LDA run on MnCo3 in Pm-3m, #221 (remark: doubtful) finished: ρ = 9.971 g/cc, mean nearest-neighbour distance = 2.390 Å, lattice constant a = 3.379 Å, average distance from the Co site to its 12 nearest neighbors = 2.390 Å
PBE run on ω-Zr in P6/mmm, #191 finished: ρ = 6.555 g/cc, mean nearest-neighbour distance = 2.990 Å, lattice constant a = 5.042 Å, unit-cell parameter c = 3.149 Å, first-shell ⟨d⟩ at the Zr site = 3.216 Å [expt.: density = 6.59 g/cm³ (ω), a = 5.036, c = 3.109 Å (ω, 298 K, metastable, recovered from high pressure)]
r2SCAN run on Sc2InAl2N5 in C2/c, #15 finished: ρ = 5.194 g/cc, mean nearest-neighbour distance = 2.097 Å, lattice constant a = 5.327 Å, lattice parameter b = 15.62 Å, unit-cell parameter c = 5.330 Å, cell angle beta (conventional cell) = 108.6 °
PBE run on KBa3Ru2O9 in P63/mmc finished: ρ = 5.183 g/cc, mean nearest-neighbour distance = 2.143 Å, lattice constant a = 5.891 Å, unit-cell parameter c = 17.00 Å, average distance from the K site to its 6 nearest neighbors = 2.633 Å
r2SCAN run on AlSb in I-4m2, #119 finished: ρ = 5.309 g/cc, mean nearest-neighbour distance = 2.826 Å, lattice constant a = 5.426 Å, unit-cell parameter c = 3.160 Å, shortest distance between aluminum and a neighbouring atom = 2.826 Å [expt.: AlSb (cubic, F-43m): density = 4.26 g/cm³ (298 K)]
PBE+D3(BJ) run on Sn3S4Se2 in P-3m1, #164, P-3m1 chemical order, 33% hetero-pairs finished: ρ = 5.060 g/cc, mean nearest-neighbour distance = 2.619 Å, lattice constant a = 3.721 Å, unit-cell parameter c = 17.58 Å
PBEsol run on hexagonal Li3Sb in P63/mmc finished: ρ = 3.071 g/cc, mean nearest-neighbour distance = 2.681 Å, lattice constant a = 4.643 Å, unit-cell parameter c = 8.258 Å, first-shell ⟨d⟩ at the Li site = 2.942 Å [expt.: density = 2.98 g/cm³ (α, Na3As type, X-ray density), a = 4.71, c = 8.326 Å (α, Na3As type, high-temperature phase, above 923 K)]
PBEsol run on MgFeTi4O8 in F-43m, #216 finished: ρ = 4.464 g/cc, mean nearest-neighbour distance = 1.966 Å, lattice constant a = 8.409 Å, average distance from the Fe site to its 4 nearest neighbors = 1.918 Å
PBEsol run on MoW6Co in P-6m2, #187 finished: ρ = 17.12 g/cc, mean nearest-neighbour distance = 2.705 Å, lattice constant a = 5.477 Å, unit-cell parameter c = 4.696 Å, average distance from the W site to its 12 nearest neighbors = 2.785 Å
r2SCAN run on PbTiS3 in Pm-3m, #221 finished: ρ = 5.409 g/cc, mean nearest-neighbour distance = 2.577 Å, lattice constant a = 4.760 Å, average distance from the Ti site to its 6 nearest neighbors = 2.380 Å [expt.: PbTiS3 (tetragonal): density = 5.6 g/cm³ (experimental density)]
PBE run on Al4TiC4 in P-3m1, #164 finished: ρ = 3.335 g/cc, mean nearest-neighbour distance = 2.017 Å, lattice constant a = 3.295 Å, unit-cell parameter c = 21.59 Å, average distance from the Ti site to its 6 nearest neighbors = 2.269 Å
r2SCAN+D3(BJ) run on ReSeS in P-3m1, #164 finished: ρ = 8.555 g/cc, mean nearest-neighbour distance = 2.448 Å, lattice constant a = 3.299 Å, unit-cell parameter c = 24.48 Å, average distance from the Re site to its 6 nearest neighbors = 2.450 Å